Computed values

CsBe2VF8 (R-3) by r2SCAN+U → field gradient Vzz (Cs) 9.75 ×10²¹ V/m², field gradient's asymmetry (Cs) 0.00, quadrupole coupling size (Cs) 0.808 MHz, highest NQR line (Cs) 0.173 MHz, field gradient Vzz (Be) -0.39 ×10²¹ V/m², field gradient's asymmetry (Be) 0.00